First-principles data

According to r²SCAN, Sc$_6$InBi$_2$S$_3$ [No. 12] has a density of states within about 0.4 eV of the Fermi level of 0.609 states/eV per atom.

According to DFT-LDA, Hf5TiS6 [P-62m] (+2% biaxial strain in the (0001) plane, other dimensions held) has a density of states within about 0.4 eV of the Fermi level of 0.173 states/eV per atom, an energy relative to the unstrained cell of 13.69 meV/atom and a mean in-plane stress, positive in tension of 6.778 GPa.

At the HSE level, BaAu [P63/mmc] shows a density of states within about 0.4 eV of the Fermi level of 0.600 states/eV per atom, a shear modulus (Hill average) of 6.78 GPa, a Young's modulus (Hill average) of 18.13 GPa, an elastic constant C11 of 44.48 GPa, an elastic constant C12 of 27.19 GPa and an elastic constant C13 of 7.82 GPa.

At the GGA-PBEsol level, cesium hexafluorocobaltate(IV) (Cs$_2$CoF$_6$) [No. 225] shows a density of states within about 0.4 eV of the Fermi level of 0.480 states/eV per atom, a spin polarisation near the Fermi level of -93.73 % and a largest spin moment on one atom of 0.769 μB.

According to BEEF-vdW, Mo$_2$GeSi$_3$ [No. 123] has a density of states within about 0.4 eV of the Fermi level of 0.158 states/eV per atom.

At the HSE level, Au$_4$Mg$_3$In$_5$ [No. 215] shows a density of states within about 0.4 eV of the Fermi level of 0.329 states/eV per atom.

According to rVV10, YAl3Hf2N4 [Cm] has a density of states within about 0.4 eV of the Fermi level of 0.324 states/eV per atom, a shear modulus (Hill average) of 64.88 GPa, a Young's modulus (Hill average) of 164.9 GPa, a highest zone-centre vibration of the computed cell of 562.5 cm⁻¹, a Poisson's ratio (Hill average) of 0.271 and a longitudinal speed of sound in a polycrystal of 5.341 km/s.

At the r²SCAN level, V$_2$TiWS$_8$ [No. 25] shows a density of states within about 0.4 eV of the Fermi level of 0.346 states/eV per atom, a spin polarisation near the Fermi level of 26.54 % and a largest spin moment on one atom of 0.875 μB.

At the rev-vdW-DF2 level, Sc$_9$Hf$_2$Zr [No. 71] (-0.75% axial strain in the [010] direction) shows a density of states within about 0.4 eV of the Fermi level of 1.575 states/eV per atom.

According to WC, Ni$_2$PtAg$_3$Bi$_6$ [No. 148] ((0001) biaxial strain, ε = +0.5%) has a density of states within about 0.4 eV of the Fermi level of 0.414 states/eV per atom.

According to HSE12s, MgInGa$_4$Se$_8$ [No. 216] has a density of states within about 0.4 eV of the Fermi level of 0.172 states/eV per atom.

According to optB88-vdW, Y$_5$Zn [No. 123] has a density of states within about 0.4 eV of the Fermi level of 1.436 states/eV per atom.

At the HSE level, Ti$_2$V$_4$CN$_5$ [No. 156] (lattice fixed to that of Ti$_2$W$_4$CN$_5$) shows a density of states within about 0.4 eV of the Fermi level of 0.138 states/eV per atom, a spin polarisation near the Fermi level of -31.29 % and a largest spin moment on one atom of 0.949 μB.

According to r²SCAN, Co$_2$Al$_2$PbSi [No. 74] has a density of states within about 0.4 eV of the Fermi level of 0.318 states/eV per atom, a spin polarisation near the Fermi level of 15.70 % and a largest spin moment on one atom of 0.703 μB.

According to SOGGA, SrCd$_2$GeSi [No. 42] has a density of states within about 0.4 eV of the Fermi level of 0.354 states/eV per atom.

According to HSE, HfIn$_2$Pt$_2$ [No. 12] has a density of states within about 0.4 eV of the Fermi level of 0.199 states/eV per atom and an energy of mixing from Hf3Pt2 and In3Pt2 in the P-3m1 structure of -124.0 meV/atom.